[r2SCAN shifted to the HSE06 gap] barium indium fluoride (BaInF5) (C2/c, #15): direct absorption edge (α = 1 μm⁻¹) = 7.67 eV, calculated absorption onset relative to the band gap = 0.41 eV, direct absorption edge (α = 10 μm⁻¹) = 8.18 eV, optical absorption coefficient for vertical transitions at a wavelength of 589 nm = 0.00 per μm, ideal solar conversion efficiency of a 0.5 micron thick PV cell without phonon-assisted absorption = 0.0 %
[r2SCAN+rVV10 shifted to the HSE06 gap] cesium lead scandium chloride (CsPbScCl6) (P312, #149): direct absorption edge (α = 1 μm⁻¹) = 5.01 eV, calculated absorption onset relative to the band gap = 0.04 eV, direct absorption edge (α = 10 μm⁻¹) = 5.01 eV, optical absorption coefficient for vertical transitions at a wavelength of 589 nm = 0.00 per μm, ideal solar conversion efficiency of a 0.5 micron thick PV cell without phonon-assisted absorption = 0.0 %
[r2SCAN shifted to the HSE06 gap] Y3O2(SeO3)2Cl (Pnma): direct absorption edge (α = 1 μm⁻¹) = 5.92 eV, calculated absorption onset relative to the band gap = 0.06 eV, direct absorption edge (α = 10 μm⁻¹) = 6.12 eV, optical absorption coefficient for vertical transitions at a wavelength of 589 nm = 0.00 per μm, ideal solar conversion efficiency of a 0.5 micron thick PV cell without phonon-assisted absorption = 0.0 %
[r2SCAN+rVV10 shifted to the HSE06 gap] potassium calcium indium chloride (KCaInCl6) (P-31c, #163): direct absorption edge (α = 1 μm⁻¹) = 5.46 eV, calculated absorption onset relative to the band gap = 0.10 eV, direct absorption edge (α = 10 μm⁻¹) = 5.69 eV, optical absorption coefficient for vertical transitions at a wavelength of 589 nm = 0.00 per μm, ideal solar conversion efficiency of a 0.5 micron thick PV cell without phonon-assisted absorption = 0.0 %
[r2SCAN+rVV10 shifted to the HSE06 gap] C10H10N4O (Cc, #9): direct absorption edge (α = 1 μm⁻¹) = 3.58 eV, calculated absorption onset relative to the band gap = 0.30 eV, direct absorption edge (α = 10 μm⁻¹) = 3.69 eV, optical absorption coefficient for vertical transitions at a wavelength of 589 nm = 0.00 per μm, ideal solar conversion efficiency of a 0.5 micron thick PV cell without phonon-assisted absorption = 1.3 %
[r2SCAN shifted to the HSE06 gap] potassium zinc hydride (K2ZnH4) (Pnma, #62): direct absorption edge (α = 1 μm⁻¹) = 5.50 eV, calculated absorption onset relative to the band gap = 0.24 eV, direct absorption edge (α = 10 μm⁻¹) = 5.74 eV, optical absorption coefficient for vertical transitions at a wavelength of 589 nm = 0.00 per μm, ideal solar conversion efficiency of a 0.5 micron thick PV cell without phonon-assisted absorption = 0.0 %
[r2SCAN+rVV10 shifted to the HSE06 gap] potassium promethium yttrium selenide (K3PmY2Se6) (C2/m, #12) (remark: 4f levels left out): direct absorption edge (α = 1 μm⁻¹) = 3.47 eV, calculated absorption onset relative to the band gap = 0.75 eV, direct absorption edge (α = 10 μm⁻¹) = 3.58 eV, optical absorption coefficient for vertical transitions at a wavelength of 589 nm = 0.00 per μm, ideal solar conversion efficiency of a 0.5 micron thick PV cell without phonon-assisted absorption = 1.2 %
[r2SCAN+rVV10 shifted to the HSE06 gap] rubidium silver tin chloride (Rb2Ag2SnCl6) (C2/m, #12): direct absorption edge (α = 1 μm⁻¹) = 3.16 eV, calculated absorption onset relative to the band gap = 0.03 eV, direct absorption edge (α = 10 μm⁻¹) = 3.55 eV, optical absorption coefficient for vertical transitions at a wavelength of 589 nm = 0.00 per μm, ideal solar conversion efficiency of a 0.5 micron thick PV cell without phonon-assisted absorption = 2.9 %
[r2SCAN+rVV10 shifted to the HSE06 gap] C19H13BrO3S (P-1, #2): direct absorption edge (α = 1 μm⁻¹) = 3.59 eV, calculated absorption onset relative to the band gap = 0.05 eV, direct absorption edge (α = 10 μm⁻¹) = 3.74 eV, optical absorption coefficient for vertical transitions at a wavelength of 589 nm = 0.00 per μm, ideal solar conversion efficiency of a 0.5 micron thick PV cell without phonon-assisted absorption = 0.9 %
[r2SCAN shifted to the HSE06 gap] potassium actinium rhenium nitride (K2AcReN4) (I-4, #82): direct absorption edge (α = 1 μm⁻¹) = 3.03 eV, calculated absorption onset relative to the band gap = 0.27 eV, direct absorption edge (α = 10 μm⁻¹) = 3.30 eV, optical absorption coefficient for vertical transitions at a wavelength of 589 nm = 0.00 per μm, ideal solar conversion efficiency of a 0.5 micron thick PV cell without phonon-assisted absorption = 4.4 %
[r2SCAN+rVV10 shifted to the HSE06 gap] K2Hf(OH)6 (R-3): direct absorption edge (α = 1 μm⁻¹) = 7.21 eV, calculated absorption onset relative to the band gap = 0.28 eV, direct absorption edge (α = 10 μm⁻¹) = 7.79 eV, optical absorption coefficient for vertical transitions at a wavelength of 589 nm = 0.00 per μm, ideal solar conversion efficiency of a 0.5 micron thick PV cell without phonon-assisted absorption = 0.0 %
[r2SCAN+U shifted to the HSE06 gap] scandium vanadium oxide (Sc3VO6) (R-3, #148): direct absorption edge (α = 1 μm⁻¹) = 3.12 eV, calculated absorption onset relative to the band gap = 0.19 eV, direct absorption edge (α = 10 μm⁻¹) = 5.48 eV, optical absorption coefficient for vertical transitions at a wavelength of 589 nm = 0.00 per μm, ideal solar conversion efficiency of a 0.5 micron thick PV cell without phonon-assisted absorption = 2.5 %
[r2SCAN+U shifted to the HSE06 gap] Bi6VO8(PO4)2 (C2): direct absorption edge (α = 1 μm⁻¹) = 3.80 eV, calculated absorption onset relative to the band gap = 0.21 eV, direct absorption edge (α = 10 μm⁻¹) = 4.37 eV, optical absorption coefficient for vertical transitions at a wavelength of 589 nm = 0.00 per μm, ideal solar conversion efficiency of a 0.5 micron thick PV cell without phonon-assisted absorption = 0.2 %
[r2SCAN shifted to the HSE06 gap] lithium calcium protactinium sulfide (Li3Ca2PaS6) (C2/m, #12): direct absorption edge (α = 1 μm⁻¹) = 3.46 eV, calculated absorption onset relative to the band gap = 0.07 eV, direct absorption edge (α = 10 μm⁻¹) = 3.79 eV, optical absorption coefficient for vertical transitions at a wavelength of 589 nm = 0.00 per μm, ideal solar conversion efficiency of a 0.5 micron thick PV cell without phonon-assisted absorption = 1.4 %
[r2SCAN shifted to the HSE06 gap] LiInO2 (I41/amd): direct absorption edge (α = 1 μm⁻¹) = 4.14 eV, calculated absorption onset relative to the band gap = 0.75 eV, direct absorption edge (α = 10 μm⁻¹) = 4.53 eV, optical absorption coefficient for vertical transitions at a wavelength of 589 nm = 0.00 per μm, ideal solar conversion efficiency of a 0.5 micron thick PV cell without phonon-assisted absorption = 0.0 %
[r2SCAN shifted to the HSE06 gap] Rb5ErHfMo6O24 (R-3c, #167) (remark: 4f levels left out): direct absorption edge (α = 1 μm⁻¹) = 5.36 eV, calculated absorption onset relative to the band gap = 0.01 eV, direct absorption edge (α = 10 μm⁻¹) = 5.75 eV, optical absorption coefficient for vertical transitions at a wavelength of 589 nm = 0.00 per μm, ideal solar conversion efficiency of a 0.5 micron thick PV cell without phonon-assisted absorption = 0.0 %
[r2SCAN shifted to the HSE06 gap] Zn2NBr (Pna21): direct absorption edge (α = 1 μm⁻¹) = 3.51 eV, calculated absorption onset relative to the band gap = 0.13 eV, direct absorption edge (α = 10 μm⁻¹) = 4.59 eV, optical absorption coefficient for vertical transitions at a wavelength of 589 nm = 0.00 per μm, ideal solar conversion efficiency of a 0.5 micron thick PV cell without phonon-assisted absorption = 1.2 %
[r2SCAN shifted to the HSE06 gap] magnesium zinc molybdenum nitride (MgZn2MoN4) (I-42m, #121): direct absorption edge (α = 1 μm⁻¹) = 2.97 eV, calculated absorption onset relative to the band gap = 0.06 eV, direct absorption edge (α = 10 μm⁻¹) = 3.83 eV, optical absorption coefficient for vertical transitions at a wavelength of 589 nm = 0.00 per μm, ideal solar conversion efficiency of a 0.5 micron thick PV cell without phonon-assisted absorption = 4.7 %
[r2SCAN shifted to the HSE06 gap] barium zinc oxide (BaZn2O3) (Immm, #71): direct absorption edge (α = 1 μm⁻¹) = 3.76 eV, calculated absorption onset relative to the band gap = 0.60 eV, direct absorption edge (α = 10 μm⁻¹) = 4.85 eV, optical absorption coefficient for vertical transitions at a wavelength of 589 nm = 0.00 per μm, ideal solar conversion efficiency of a 0.5 micron thick PV cell without phonon-assisted absorption = 0.3 %
[r2SCAN+rVV10 shifted to the HSE06 gap] sodium samarium dysprosium selenide (Na3Sm2DySe6) (C2/m, #12) (remark: 4f levels left out): direct absorption edge (α = 1 μm⁻¹) = 3.42 eV, calculated absorption onset relative to the band gap = 0.86 eV, direct absorption edge (α = 10 μm⁻¹) = 3.49 eV, optical absorption coefficient for vertical transitions at a wavelength of 589 nm = 0.00 per μm, ideal solar conversion efficiency of a 0.5 micron thick PV cell without phonon-assisted absorption = 1.2 %
[r2SCAN+U shifted to the HSE06 gap] lithium magnesium manganese oxide (Li2Mg3MnO6) (C2/m, #12): direct absorption edge (α = 1 μm⁻¹) = 3.95 eV, calculated absorption onset relative to the band gap = 0.67 eV, direct absorption edge (α = 10 μm⁻¹) = 4.10 eV, optical absorption coefficient for vertical transitions at a wavelength of 589 nm = 0.00 per μm, ideal solar conversion efficiency of a 0.5 micron thick PV cell without phonon-assisted absorption = 0.1 %
[r2SCAN+rVV10 shifted to the HSE06 gap] C14H16N2O2S (P-1): direct absorption edge (α = 1 μm⁻¹) = 3.85 eV, calculated absorption onset relative to the band gap = 0.08 eV, direct absorption edge (α = 10 μm⁻¹) = 3.86 eV, optical absorption coefficient for vertical transitions at a wavelength of 589 nm = 0.00 per μm, ideal solar conversion efficiency of a 0.5 micron thick PV cell without phonon-assisted absorption = 0.2 %
[r2SCAN+U shifted to the HSE06 gap] Ba2NiTeO6 (R-3m, #166): direct absorption edge (α = 1 μm⁻¹) = 4.47 eV, calculated absorption onset relative to the band gap = 0.16 eV, direct absorption edge (α = 10 μm⁻¹) = 4.98 eV, optical absorption coefficient for vertical transitions at a wavelength of 589 nm = 0.00 per μm, ideal solar conversion efficiency of a 0.5 micron thick PV cell without phonon-assisted absorption = 0.0 %
[r2SCAN+rVV10 shifted to the HSE06 gap] SrPb2O2Cl2 (C2/m, #12): direct absorption edge (α = 1 μm⁻¹) = 3.51 eV, calculated absorption onset relative to the band gap = 0.13 eV, direct absorption edge (α = 10 μm⁻¹) = 4.64 eV, optical absorption coefficient for vertical transitions at a wavelength of 589 nm = 0.00 per μm, ideal solar conversion efficiency of a 0.5 micron thick PV cell without phonon-assisted absorption = 1.2 %
[r2SCAN+rVV10 shifted to the HSE06 gap] Np2H2Br3Cl (P3m1, #156): direct absorption edge (α = 1 μm⁻¹) = 2.96 eV, calculated absorption onset relative to the band gap = 0.00 eV, direct absorption edge (α = 10 μm⁻¹) = 3.03 eV, optical absorption coefficient for vertical transitions at a wavelength of 589 nm = 0.00 per μm, ideal solar conversion efficiency of a 0.5 micron thick PV cell without phonon-assisted absorption = 4.9 %
[r2SCAN+U+rVV10 shifted to the HSE06 gap] potassium vanadium chloride (K4VCl6) (P4/mnc, #128): direct absorption edge (α = 1 μm⁻¹) = 4.46 eV, calculated absorption onset relative to the band gap = 0.13 eV, direct absorption edge (α = 10 μm⁻¹) = 6.72 eV, optical absorption coefficient for vertical transitions at a wavelength of 589 nm = 0.00 per μm, ideal solar conversion efficiency of a 0.5 micron thick PV cell without phonon-assisted absorption = 0.0 %
[r2SCAN+rVV10 shifted to the HSE06 gap] C20H22CuO4 (P-1, #2): direct absorption edge (α = 1 μm⁻¹) = 3.93 eV, calculated absorption onset relative to the band gap = 0.85 eV, direct absorption edge (α = 10 μm⁻¹) = 4.01 eV, optical absorption coefficient for vertical transitions at a wavelength of 589 nm = 0.00 per μm, ideal solar conversion efficiency of a 0.5 micron thick PV cell without phonon-assisted absorption = 0.3 %
[r2SCAN shifted to the HSE06 gap] cesium calcium zinc oxide (Cs2CaZn2O4) (C2/m, #12): direct absorption edge (α = 1 μm⁻¹) = 3.86 eV, calculated absorption onset relative to the band gap = 0.06 eV, direct absorption edge (α = 10 μm⁻¹) = 4.94 eV, optical absorption coefficient for vertical transitions at a wavelength of 589 nm = 0.00 per μm, ideal solar conversion efficiency of a 0.5 micron thick PV cell without phonon-assisted absorption = 0.2 %
[r2SCAN shifted to the HSE06 gap] Cs2Zn2Si8O19 (C2): direct absorption edge (α = 1 μm⁻¹) = 6.56 eV, calculated absorption onset relative to the band gap = 0.29 eV, direct absorption edge (α = 10 μm⁻¹) = 8.29 eV, optical absorption coefficient for vertical transitions at a wavelength of 589 nm = 0.00 per μm, ideal solar conversion efficiency of a 0.5 micron thick PV cell without phonon-assisted absorption = 0.0 %
[r2SCAN+U shifted to the HSE06 gap] calcium indium vanadium fluoride (CaInVF6) (P312, #149): direct absorption edge (α = 1 μm⁻¹) = 4.25 eV, calculated absorption onset relative to the band gap = 1.01 eV, direct absorption edge (α = 10 μm⁻¹) = 6.11 eV, optical absorption coefficient for vertical transitions at a wavelength of 589 nm = 0.00 per μm, ideal solar conversion efficiency of a 0.5 micron thick PV cell without phonon-assisted absorption = 0.8 %
[r2SCAN+rVV10 shifted to the HSE06 gap] rubidium strontium bismuth bromide (RbSrBiBr6) (P-31c, #163): direct absorption edge (α = 1 μm⁻¹) = 4.69 eV, calculated absorption onset relative to the band gap = 0.01 eV, direct absorption edge (α = 10 μm⁻¹) = 4.69 eV, optical absorption coefficient for vertical transitions at a wavelength of 589 nm = 0.00 per μm, ideal solar conversion efficiency of a 0.5 micron thick PV cell without phonon-assisted absorption = 0.0 %
[r2SCAN+rVV10 shifted to the HSE06 gap] C3H20Cl2N2O5Pt (P-1, #2): direct absorption edge (α = 1 μm⁻¹) = 4.53 eV, calculated absorption onset relative to the band gap = 0.78 eV, direct absorption edge (α = 10 μm⁻¹) = 5.16 eV, optical absorption coefficient for vertical transitions at a wavelength of 589 nm = 0.00 per μm, ideal solar conversion efficiency of a 0.5 micron thick PV cell without phonon-assisted absorption = 0.1 %